[DFT-HSE06] ordered Cu2In0.5Al0.5 [C2/m]: density of states N(E) averaged over approximately E_F ± 0.2 eV = 0.192 states/eV per atom
[v2-sregTM] Zr2CuAsP [P3m1]: density of states N(E) averaged over approximately E_F ± 0.2 eV = 0.462 states/eV per atom
[DFT-HSE06] Si7C [Pm], at 2.5 GPa: density of states N(E) averaged over approximately E_F ± 0.2 eV = 0.023 states/eV per atom
[DFT-PBEsol] In4GaP2Sb3 [C2]: density of states N(E) averaged over approximately E_F ± 0.2 eV = 0.412 states/eV per atom
[LDA (VWN)] ZrSnSe4 [P2/m]: density of states N(E) averaged over approximately E_F ± 0.2 eV = 0.289 states/eV per atom
[DFT-PBEsol] In3Te4 [C2/m]: density of states N(E) averaged over approximately E_F ± 0.2 eV = 0.295 states/eV per atom
[WC] A15 Nb3Sn [Pm-3n]: density of states N(E) averaged over approximately E_F ± 0.2 eV = 1.527 states/eV per atom
[MS-PBEl] W2InC [P63/mmc]: density of states N(E) averaged over approximately E_F ± 0.2 eV = 0.636 states/eV per atom
[WC] Y4ScP5 [I4/m]: density of states N(E) averaged over approximately E_F ± 0.2 eV = 0.117 states/eV per atom
[DFT-PBEsol] Sc2Cr2CSi2 [C2/m], under uniaxial strain of +2% in the [001] direction: density of states N(E) averaged over approximately E_F ± 0.2 eV = 0.393 states/eV per atom, E_strain = 2.604 meV per atom, uniaxial tensile stress (negative in compression) = 3.050 GPa
[DFT-r2SCAN] Mg3La4Sn [R-3m]: density of states N(E) averaged over approximately E_F ± 0.2 eV = 0.946 states/eV per atom
[r²SCAN-L] AgCu3Zn4 [P4/mmm], -1.5% uniaxial strain along [001]: density of states N(E) averaged over approximately E_F ± 0.2 eV = 0.240 states/eV per atom
[DFT-r2SCAN] Ca2In [Cmcm] (remark: doubtful): density of states N(E) averaged over approximately E_F ± 0.2 eV = 0.692 states/eV per atom
[TM] HfTa4Mo [Amm2]: density of states N(E) averaged over approximately E_F ± 0.2 eV = 1.314 states/eV per atom
[DFT-r2SCAN] Zr5IrGa2 [I4/mmm]: density of states N(E) averaged over approximately E_F ± 0.2 eV = 0.664 states/eV per atom, modulus of rigidity (Hill average) = 46.41 GPa, Hill-averaged Young's modulus = 123.9 GPa, elastic tensor component C11 = 192.6 GPa, elastic tensor component C12 = 102.8 GPa, elastic tensor component C13 = 99.43 GPa
[DFT-HSE06] AgAl2S4 [P-42m], +0.5% (001) biaxial strain: density of states N(E) averaged over approximately E_F ± 0.2 eV = 0.495 states/eV per atom, E_strain = 0.375 meV per atom, ⟨σ_∥⟩ (tension positive) = 0.423 GPa
[MS2] CaAg4P2 [R-3m]: density of states N(E) averaged over approximately E_F ± 0.2 eV = 0.101 states/eV per atom
[DFT-HSE06] MoMnCu6 [P-6m2], at the lattice parameters of MoMnCo6: density of states N(E) averaged over approximately E_F ± 0.2 eV = 0.325 states/eV per atom, spin polarization P close to the Fermi level = -25.86 %, highest spin moment of any atom = 4.419 μ_B
[HISS] HfAgSi2 [P4/nmm] (remark: doubtful: the k-mesh, or the interpolation on it, may be too coarse): density of states N(E) averaged over approximately E_F ± 0.2 eV = 0.360 states/eV per atom
[DFT-PBEsol] Mg2RhCuO6 [R3], under uniaxial strain of +2% in the [11-20] direction (remark: doubtful: the average over energy may be far from the value at the Fermi level itself, and can even change the other way): density of states N(E) averaged over approximately E_F ± 0.2 eV = 0.662 states/eV per atom
[DFT-PBEsol] Si5C2Sn3 [Cm]: density of states N(E) averaged over approximately E_F ± 0.2 eV = 0.187 states/eV per atom
[mTASK] Hf3SiC [Cmcm], -1.6% (001) biaxial strain: density of states N(E) averaged over approximately E_F ± 0.2 eV = 0.435 states/eV per atom
[PBEsol+SOC] NbPt [Pm-3m]: density of states N(E) averaged over approximately E_F ± 0.2 eV = 1.564 states/eV per atom
[DFT (LDA)] Hf2Zr2Al3 [P6/mmm], +2% (0001) biaxial strain: density of states N(E) averaged over approximately E_F ± 0.2 eV = 0.525 states/eV per atom